Calculated properties

rev-vdW-DF2 gives inward diffusion of P at the Si-terminated TaSi2(10-12) surface (1.0 P atoms/nm², from its most stable site on the surface to that up to 2.15 Å deep) (remark: not checked against measurements; rough, as the saddle is mainly a motion of other atoms) a ZPE correction to E_a of 0 eV and a prefactor of the rate constant at 300 °C of 3.6e+12 s⁻¹.